{"compound": "K2TiO3 (potassium metatitanate)", "space_group": "Cmcm, No. 63", "system": "Hf_Ti defect, 1 in 6", "method": "HSE", "remark": "doubtful: two programs disagree under PBEsol", "substitution energy E_sub [eV]": -0.11}
{"compound": "WMn2", "space_group": "Fd-3m, No. 227", "system": "Cr_Mn defect, 1 in 16", "method": "GGA-PBEsol", "substitution energy E_sub [eV]": 0.31}